Simulation summary

crystal; space group; case; functional; remark; surface energy γ [J m-2]; measured
lanthanum fluoride sulfide; P6̄m2; (112̄0) surface plane, d_slab = 8.2 Å; vdW-DF-cx; doubtful: it includes the strain energy of another functional's geometry; 0.98; -
MgTl2SiTe4; I-42m; (100) surface, 8.3 Å film; PBEsol; -; 0.19; -
V₃Mo₂; R3̄m; (112̄0) surface plane, d_slab = 6.3 Å; PBEsol; -; 3.06; -
zirconium ditelluride; C2/m; (010) surface plane, d_slab = 7.7 Å; r2SCAN; -; 0.82; -
TiMnRhCo; F4̄3m; (110) surface plane, d_slab = 4.2 Å; MACE-MPA-0 (machine-learned potential); -; 1.80; -
KZnP; P6₃/mmc; (112̄0) surface plane, d_slab = 6.1 Å; r2SCAN+rVV10; -; 0.74; -
BaCaNi; P2₁/m; (010) surface plane, d_slab = 10.4 Å; PET-OMat-S (machine-learned potential); -; 0.42; -
Fe2PtPd; P4/mmm; (110) surface, 3.8 Å film; EAM (force field); -; 2.22; -
RbNaSe; P4/nmm; (100) surface plane, d_slab = 9.6 Å; PET-OMAD-S (machine-learned potential); -; 0.34; -
HfTi2Al4; I4/mmm; (101) surface, 4.1 Å film; PBEsol; -; 1.91; -
Ag₄Cu; P4/nmm; (110) surface plane, d_slab = 8.1 Å; r2SCAN+D3(BJ); -; 1.45; -
Pt₈In; I4/mmm; (100) surface plane, d_slab = 12.6 Å; MACE-MPA-0 (machine-learned potential); -; 1.93; -
Ga5PAs4; Imm2; (100) surface, 4.0 Å film; SevenNet-0 (machine-learned potential); -; 0.45; -
Sr2IrAuIn4; Amm2; (010) surface, 6.7 Å film; PBEsol; -; 0.96; -
CaRh₂GaGe; I4mm; (100) surface plane, d_slab = 10.4 Å; r2SCAN; -; 1.59; -
Fe₅Co₆Si; Immm; (001) surface plane, d_slab = 11.8 Å; PET-OMat-S (machine-learned potential); -; 2.36; -
Zr6CuAs2; P-62m; (10-10) surface, 6.4 Å film; PET-OMAD-S (machine-learned potential); -; 1.73; -
Pb₃SnSe₂Te₂; Cm; (010) surface plane, d_slab = 11.0 Å; LDA; doubtful: it includes the strain energy of another functional's geometry; 0.47; -
CsICl₆; R3̄m; (112̄0) surface plane, d_slab = 10.0 Å; mBEEF; doubtful: it includes the strain energy of another functional's geometry; 0.06; -
Nb₅Cr₄Fe; P4/mmm; (110) surface plane, d_slab = 6.5 Å; HSE06; doubtful: it includes the strain energy of another functional's geometry; 1.94; -
Hf₂ZrN₂; R3m; (112̄0) surface plane, d_slab = 9.6 Å; vdW-DF-cx; doubtful: it includes the strain energy of another functional's geometry; 2.72; -
Al₃B₂As₅; R3m; (112̄0) surface plane, d_slab = 3.7 Å; PET-OMAD-S (machine-learned potential); -; 0.51; -
Co; P6/mmm; (0001) surface, 10.4 Å film; HSE06; doubtful: it includes the strain energy of another functional's geometry; 1.14; Co (phase not stated): mean surface energy = 2.282 J/m² (high temperature, printed temperature unit doubtful)
Mn₂Pd₆Ag; C2/m; (100) surface plane, d_slab = 16.4 Å; r2SCAN; not the ground state; 1.71; -
BaPdAgZn; R3m; (112̄0) surface plane, d_slab = 11.2 Å; HSE06; doubtful: it includes the strain energy of another functional's geometry; 0.66; -
BaCaCdAsBi; Cmc2₁; (010) surface plane, d_slab = 9.3 Å; PBEsol; -; 0.49; -
rutile-type tungsten dioxide; -; (101) surface plane, d_slab = 4.7 Å; rev-vdW-DF2; doubtful: it includes the strain energy of another functional's geometry; 1.51; -
Sr₅Si₄; C2/m; (010) surface plane, d_slab = 9.6 Å; LDA; doubtful: it includes the strain energy of another functional's geometry; 1.07; -
Ba2HgSbBi; Cmc21; (100) surface, 7.4 Å film; r2SCAN+D4+SOC; doubtful: it includes the strain energy of another functional's geometry; 0.63; -
Y₂RhSi₂; C2/m; (010) surface plane, d_slab = 6.3 Å; r2SCAN+D3(BJ); doubtful: it includes the strain energy of another functional's geometry; 2.02; -
TiNb₄C₄; I4/m; (001) surface plane, d_slab = 6.7 Å; r2SCAN; -; 1.80; -
CaMgCu; P4/nmm; (100) surface plane, d_slab = 16.9 Å; LDA; doubtful: it includes the strain energy of another functional's geometry; 0.85; -